Calculated properties

## ScCs3Cl6 (C2/c, monoclinic)
r²SCAN+rVV10 results
hole mass parallel to the c-axis: 3.8 mₑ
m_h* (∥ b): 11 mₑ

## Sm2LaK3S6 (C2/m, monoclinic)
r²SCAN+rVV10 shifted to the HSE06 gap results
remark: 4f levels left out
E_onset (direct absorption, α = 1/μm): 3.69 eV
calculated absorption onset energy minus bandgap: 0.42 eV
E_onset (direct absorption, α = 10/μm): 3.81 eV
direct-transition absorption coefficient α(589 nm): 0.00 per μm
maximum theoretical PV efficiency for a 0.5-micrometer-thick absorber (direct absorption only): 0.6 %

## HoHTe (P-6m2, hexagonal)
DFT-r2SCAN results
average Bader charge of Ho: 1.77 e
average Bader charge of H: -0.63 e
average Bader charge of Te: -1.14 e

## Bi2Si3O9 (P6_3/m, hexagonal)
DFT-r2SCAN results
density-of-states mass of conduction electrons: 1.1 mₑ
conduction band effective density of states N_c at 300 K: 2.8e+19 cm⁻³
ΔE to next CB: 0.87 eV
hole effective mass: 2.1 mₑ
m*_DOS,h: 2.1 mₑ
hole effective density of states (Nv) at 300 K: 7.6e+19 cm⁻³